C/InP(110) (single adatom, bare surface) by r2SCAN+rVV10 (remark: a lower site may have been missed) → distance to the nearest P atom (at the easiest hop's saddle) 1.69 Å, height above the clean surface's outermost atom (at the easiest hop's saddle) -0.29 Å, Bader charge (at the easiest hop's saddle) -1.17 e, magnitude of its Hirshfeld spin moment (at the easiest hop's saddle) 0.00 μB